Simulation summary

Q: What does PET-OMat-S (machine-learned potential) give for Ni3Pd3Fe2 (Pm)?
A: The E_form is 0.00 eV atom⁻¹.

Task: estimate the DFT-r2SCAN result for Pd4In (Imma).
Answer: E_form -0.34 eV atom⁻¹

Q: What does WC give for Co5WTa2 (Pmmm) (remark: doubtful: it includes the strain energy of another functional's geometry)?
A: The E_form is -0.14 eV atom⁻¹.

Q: What does PET-OMat-S (machine-learned potential) give for TiCr2NiSe6 (R3)?
A: The E_form is -0.57 eV atom⁻¹.